{"compound": "the reaction Al(N(CH3)2)3Br* → Al(N(CH3)2)3* + Br* on Al-terminated D023-ZrAl3(110)", "method": "rev-vdW-DF2", "Al–Br distance in the transition state, breaking bond [Å]": 3.06, "magnitude of the imaginary vibrational wavenumber at the saddle point, slab kept rigid [1/cm]": 53, "net charge on the adsorbate at the saddle point (Bader partitioning) [e]": -1.27, "ZPE correction to the forward barrier [eV]": -0.05}